Calculated properties

Calculations on the reaction (O)2Zr(C5H5)(NMe2)* + H2O → (O)2Zr(C5H5)(OH)* + HNMe2 (co-reactant's ligand exchange; following O-H* + ZrCp(NMe2)3 → O-Zr(C5H5)(NMe2)2* + HNMe2 and then O-H* + O-Zr(C5H5)(NMe2)2* → (O)2Zr(C5H5)(NMe2)* + HNMe2; the grafted Zr is bonded to two O of the surface) on amorphous SiO2 with 4.1 OH per nm² (1.45 nm² cell) with r2SCAN+rVV10 (remark: one patch of a glass that a learned potential made; the reference surface relaxed to a lower form) yield a newly formed Zr–O bond distance in the final state of 1.93 angstrom.
Calculations on the reaction ZrCp(NMe2)3 → Zr(C5H5)(NMe2)2* + NMe2* (dissociative adsorption) on bare wurtzite ZnO(10-10) (1.34 nm² cell) with r2SCAN+rVV10 yield a new Zr-O bond length in the product of 2.17 angstrom and a new N-Zn bond length in the product of 1.92 angstrom.